[r²SCAN+rVV10] hydrogenated amorphous silicon, with 10% H (modelled as H12Si108), reaction Si-Si + HCl → Si-Cl + H-Si of one molecule with one Si-Si bond, at one 2.41 Å bond picked as typical, with the attacked Si bonded to 4 Si, and the leaving Si to 4 Si at angles of 90°, 107° and 118° to the bond, before the molecule comes (remark: a learned potential made the glass): Bader charge of the attacked Si = 0.05 e, Bader charge of the leaving Si = -0.01 e